formula & method & remark & thermochemical threshold energy at 0 K [eV] \\
\hline
the gas-phase dissociative ionization e⁻ + SiF(NH2)2 → SiF(NH2) + NH2⁺ + 2 e⁻ & B2GP-PLYP-D3(BJ)//ωB97X-D3(BJ) & not checked against measurements & 13.59 \\